First-principles data

* orthorhombic molybdenum vanadium telluride (Mo₃VTe₈) (#25): PBEsol+DMFT largest lasting moment of a d shell in the paramagnet 0.645 μB, largest instantaneous moment of a d shell 2.003 μB
* orthorhombic barium lutetium oxide (Ba₂Lu₂O₅) (#46), V_Ba⁰ center, 36-atom cell, from the pure elements: DFT (PBEsol) formation energy 7.42 eV
* Ba2Zn4AlSn3 (P-4m2), neutral Sn-on-Zn antisite (site 1 of 3), 30-atom cell: r2SCAN meta-GGA density of states within about 0.4 eV of the Fermi level 0.263 states/eV per atom
* TiAg₂Al intermetallic, thin film exposing the (110) face, about 8 Å thick, with Ta for the outermost Ti: HSE06 hybrid DFT theoretical band gap 0.00 eV